{"compound": "Se1 Sn1 Te1", "space_group": "No. 62", "method": "r²SCAN+rVV10", "R at λ = 450 nm [%]": 45, "R at λ = 550 nm [%]": 42, "R at λ = 633 nm [%]": 45, "R at λ = 650 nm [%]": 45}